Compound & System & Method & Remark & Electron affinity [eV] \\
\hline
SnSSe & ultrathin sheet & HSE06 & doubtful & 5.2 \\
PtZrS4 & sheet & PBEsol & - & 4.9 \\
WS2 (tungsten(IV) sulfide) & ultrathin sheet, εxx = +1%, other strain components zero, x ∥ shortest lattice vector & r2SCAN & - & 4.1 \\
MoTe2 (molybdenum(IV) telluride) & ultrathin sheet & PBE0@PBE & - & 3.0 \\
GeSb2Te4 (GST-124) & ultrathin sheet & rSCAN & doubtful & 4.2 \\
Zr4SSe7 & sheet, +3% biaxial strain in its plane & HSE06@PBE & - & 4.6 \\
PtS2 (platinum disulphide) & ultrathin sheet, +4.8% in-plane biaxial strain & LDA & - & 5.0 \\
MnSb2F12 & ultrathin sheet, +0.75% in-plane uniaxial strain perpendicular to the shortest lattice vector & r2SCAN & - & 5.6 \\
PTeAsSe2 & ultrathin sheet, +1.5% in-plane uniaxial strain perpendicular to the shortest lattice vector & PW91 & doubtful & 4.4 \\
InSbSeTe2 & ultrathin sheet & PBEsol & doubtful & 5.1 \\
GaS (gallium monosulfide) & ultrathin sheet & PBE & - & 3.8 \\
GaHO2 & ultrathin sheet & r2SCAN+D3(BJ) & - & 2.6 \\
SnCdSSe & ultrathin sheet, -0.8% in-plane biaxial strain & SCAN & doubtful & 3.6 \\
AsSbSeTe2 & ultrathin sheet & PBEsol & - & 4.3 \\
W3Se5S & sheet, +2% biaxial strain in its plane & PBE & doubtful & 3.8 \\
InGaTe2 & sheet & MS2 & doubtful & 3.9 \\